DFT results

| Formula | Case | Method | Remark | Energy relative to AbA BcB stacking under an applied field of 2 V/nm [meV per unit cell] |
|---|---|---|---|---|
| a parallel bilayer of MoSe2 on WSe2 in AbA CaC stacking | sites lettered from the bottom, anions in capitals, strained to a common lattice, in an applied vertical field D/ε0, positive upward, atoms held fixed | r2SCAN+rVV10 | not checked against measurements | 0.05 |
| R-type MoS2 homobilayer midway between the AbA BcB and AbA CaC registries | sites lettered from the bottom, anions in capitals, in an applied vertical field D/ε0, positive upward, atoms held fixed | r2SCAN+rVV10 | not checked against measurements | 13.98 |
| bilayer of WSSe (Se-W-S from the bottom) on WSSe (S-W-Se from the bottom) midway between AbA BcB and AbA CaC stacking | sites lettered from the bottom, anions in capitals, in an applied vertical field D/ε0, positive upward, atoms held fixed | LDA | not checked against measurements | 15.58 |